Simulation summary

Bi2Cu2LaS2O4 (C2/m), chlorine-for-sulfur substitution, 1 out of 8
functional: HSE06+D3(BJ)
substitution energy E_sub: -1.27 eV

CaMgAgGa intermetallic (F-43m), gold-for-silver substitution, 1 out of 8
functional: DFT-HSE06
substitution energy E_sub: -0.75 eV

Ru2La2CGe2 (C2/m), sulfur-for-carbon substitution, 1 out of 4
functional: rev-vdW-DF2
remark: doubtful: it includes the strain energy of another functional's geometry
substitution energy E_sub: -1.68 eV

Pt5GaP (P4/mmm), Pb substituting for Ga, 1 in 4
functional: PET-OMat-S (machine-learned potential)
substitution energy E_sub: 1.64 eV

MgInGaO4 (magnesium indium gallium oxide) (Imma), germanium-for-indium substitution, 1 out of 4
functional: SCAN
remark: doubtful: it includes the strain energy of another functional's geometry
substitution energy E_sub: 1.44 eV

KAgF6 (R-3m), Au substituting for Ag, 1 in 4
functional: DFT-r2SCAN
substitution energy E_sub: -1.38 eV

GeBi2Te4 (R-3m), magnesium-for-bismuth substitution, 1 out of 8
functional: PET-OMAD-S (machine-learned potential)
remark: doubtful: it includes the strain energy of another functional's geometry
substitution energy E_sub: -0.97 eV

CaSeO4 (Cmce), sulfur-for-oxygen substitution (site 1 of 3), 1 out of 16
functional: r2SCAN+rVV10
substitution energy E_sub: 2.80 eV